[LDA] LaRhNiSnAs(100) slab in #129, 4.3 Å thick film (remark: doubtful: it includes the strain energy of another functional's geometry): surface energy = 1.20 J/m2